Simulation summary

HSE06 hybrid DFT gives K2CoF2Br2 in C2/m a calculated width of the largest electronic gap close to E_F of 4.676 eV, a calculated highest occupied to lowest unoccupied eigenvalue gap of 4.676 eV and a maximum site-projected spin moment of 2.715 μ_B. r2SCAN meta-GGA predicts that the (100) surface of WMoC2 in Imm2 (7.2 Å film) (remark: doubtful) has a mean density of states in a window of roughly ±0.2 eV centred on E_F of 0.363 states/eV per atom. HSE06 hybrid DFT predicts that a La substitutional on Sc (La(Sc)) (site 1 of 3) in Sc3MnS6 in R3 (1/9 substitution) has a mean density of states in a window of roughly ±0.4 eV centred on E_F of 0.156 states/eV per atom, a spin polarization near E_F of 98.40 %, a net spin magnetization integrated over the cell of 12 μ_B and a maximum site-projected spin moment of 4.515 μ_B. HSE06 hybrid DFT predicts that a neutral Mg-on-Ti antisite defect (Mg(Ti)) in MgTi3C in Pm-3m (40-site supercell) has a mean density of states in a window of roughly ±0.4 eV centred on E_F of 0.419 states/eV per atom. r2SCAN+D3(BJ)-ATM gives Ga3NPSb in Imm2 a volume of 19.1 Å³/atom. HSE06 hybrid DFT gives a slab model of the (101) surface of V5W4Ru (~9 Å slab cut parallel to the {510} planes of the cubic parent structure) a calculated energy gap of 0.00 eV. DFT (PBEsol) gives a neutral Rh self-interstitial (Rh(i)) in face-centered cubic Rh (27-site supercell) a mean density of states in a window of roughly ±0.4 eV centred on E_F of 1.282 states/eV per atom. r2SCAN meta-GGA gives the (100) facet of Ag2SnSTe2 in Cmc2_1 (6.6 Å thick film) an E_vac − E_VBM of 5.49 eV.